{"compound": "CaAg2F8", "space_group": "C2/c", "method": "r²SCAN", "mean Ag Bader volume [Å3]": 14.6, "mean Ca Bader volume [Å3]": 11.7, "mean F Bader volume [Å3]": 15.6}
{"compound": "Ba₈Au₂InN", "space_group": "Cmmm", "method": "r²SCAN", "mean Ba Bader volume [Å3]": 43.5, "mean Au Bader volume [Å3]": 52.1, "mean In Bader volume [Å3]": 77.9, "mean N Bader volume [Å3]": 22.1}
{"compound": "Ba₂CaIn₂P₄", "space_group": "C2/m", "method": "r2SCAN+rVV10", "mean Ba Bader volume [Å3]": 27.9, "mean Ca Bader volume [Å3]": 13.9, "mean In Bader volume [Å3]": 20.2, "mean P Bader volume [Å3]": 32.7}
{"compound": "Sr2AuSn", "space_group": "P4/mmm", "method": "r²SCAN", "mean Sr Bader volume [Å3]": 20.2, "mean Au Bader volume [Å3]": 36.5, "mean Sn Bader volume [Å3]": 43.5}
{"compound": "Sr2MnTiO6", "space_group": "P4/mmm", "method": "r2SCAN+U", "mean Sr Bader volume [Å3]": 15.0, "mean Mn Bader volume [Å3]": 6.5, "mean Ti Bader volume [Å3]": 6.6, "mean O Bader volume [Å3]": 11.9}
{"compound": "In(SeO3)(OH)", "space_group": "P-1", "method": "r²SCAN", "mean In Bader volume [Å3]": 11.7, "mean H Bader volume [Å3]": 2.0, "mean Se Bader volume [Å3]": 17.5, "mean O Bader volume [Å3]": 15.0}
{"compound": "Ga₅Bi", "space_group": "Cmmm", "method": "r²SCAN", "mean Ga Bader volume [Å3]": 19.5, "mean Bi Bader volume [Å3]": 28.7}
{"compound": "MgRhAu₂", "space_group": "P4/mmm", "method": "r²SCAN", "mean Mg Bader volume [Å3]": 5.3, "mean Rh Bader volume [Å3]": 18.3, "mean Au Bader volume [Å3]": 20.3}
{"compound": "Sr₂YAu₄Ga₃", "space_group": "P4̄m2", "method": "r²SCAN", "mean Sr Bader volume [Å3]": 19.6, "mean Y Bader volume [Å3]": 17.1, "mean Au Bader volume [Å3]": 29.3, "mean Ga Bader volume [Å3]": 19.1}
{"compound": "C₁₂H₁₄O₆", "space_group": "P2₁/c", "method": "r2SCAN+rVV10", "mean C Bader volume [Å3]": 8.2, "mean H Bader volume [Å3]": 5.5, "mean O Bader volume [Å3]": 15.5}
{"compound": "La₃CSb", "space_group": "P6₃/mmc", "method": "r2SCAN+rVV10", "mean La Bader volume [Å3]": 24.7, "mean C Bader volume [Å3]": 15.8, "mean Sb Bader volume [Å3]": 45.0}
{"compound": "Sc₄MgIr₃", "space_group": "R3̄m", "method": "r²SCAN", "mean Sc Bader volume [Å3]": 10.5, "mean Mg Bader volume [Å3]": 6.7, "mean Ir Bader volume [Å3]": 30.4}
{"compound": "KHgF₂", "space_group": "Pm", "method": "r²SCAN", "mean K Bader volume [Å3]": 19.5, "mean Hg Bader volume [Å3]": 28.2, "mean F Bader volume [Å3]": 17.2}
{"compound": "langasite-type lanthanum gallogermanate", "method": "r²SCAN", "mean La Bader volume [Å3]": 18.9, "mean Ga Bader volume [Å3]": 8.4, "mean Ge Bader volume [Å3]": 6.3, "mean O Bader volume [Å3]": 13.8}
{"compound": "LaCoGe₃", "space_group": "Cmmm", "method": "r²SCAN", "mean La Bader volume [Å3]": 21.3, "mean Co Bader volume [Å3]": 14.4, "mean Ge Bader volume [Å3]": 20.5}
{"compound": "UPt₄Ge₁₂", "space_group": "Im3̄", "method": "r²SCAN", "mean U Bader volume [Å3]": 23.1, "mean Pt Bader volume [Å3]": 21.8, "mean Ge Bader volume [Å3]": 17.6}
{"compound": "KTlGeSe₃", "space_group": "C2/m", "method": "r2SCAN+rVV10", "mean K Bader volume [Å3]": 22.8, "mean Tl Bader volume [Å3]": 31.5, "mean Ge Bader volume [Å3]": 15.5, "mean Se Bader volume [Å3]": 36.8}
{"compound": "Sc₃Ag₂Ga₄", "space_group": "C2/m", "method": "r²SCAN", "mean Sc Bader volume [Å3]": 12.0, "mean Ag Bader volume [Å3]": 23.4, "mean Ga Bader volume [Å3]": 20.3}
{"compound": "Y6Ge3AsS2", "space_group": "C2/m", "method": "r²SCAN", "mean Y Bader volume [Å3]": 15.9, "mean Ge Bader volume [Å3]": 33.8, "mean As Bader volume [Å3]": 33.1, "mean S Bader volume [Å3]": 29.2}
{"compound": "Ag6Te2Se", "space_group": "C2/c", "method": "r2SCAN+rVV10", "mean Ag Bader volume [Å3]": 19.1, "mean Te Bader volume [Å3]": 31.2, "mean Se Bader volume [Å3]": 25.2}
{"compound": "LiTa₃O₈", "space_group": "P2₁/c", "method": "r²SCAN", "mean Li Bader volume [Å3]": 3.3, "mean Ta Bader volume [Å3]": 9.2, "mean O Bader volume [Å3]": 13.3}
{"compound": "Tl₂Ag₂GeTe₄", "space_group": "Fmm2", "method": "r2SCAN+rVV10", "mean Tl Bader volume [Å3]": 29.5, "mean Ag Bader volume [Å3]": 21.2, "mean Ge Bader volume [Å3]": 19.2, "mean Te Bader volume [Å3]": 36.5}
{"compound": "Sr₂NiP", "space_group": "R3m", "method": "r2SCAN+rVV10", "mean Sr Bader volume [Å3]": 33.9, "mean Ni Bader volume [Å3]": 18.6, "mean P Bader volume [Å3]": 25.5}
{"compound": "AgTa₂Se₂S₄", "space_group": "C2/m", "method": "r2SCAN+rVV10", "mean Ag Bader volume [Å3]": 19.2, "mean Ta Bader volume [Å3]": 12.2, "mean Se Bader volume [Å3]": 26.2, "mean S Bader volume [Å3]": 23.2}